{"formula": "Ti2V2SiC2", "sg": "C2/m", "xc": "SG4", "remark": "doubtful: it includes the strain energy of another functional's geometry", "Ti2V2C3–Ti2V2Si3 mixing energy (C2/m endmembers as reference) [meV atom⁻¹]": 184.6}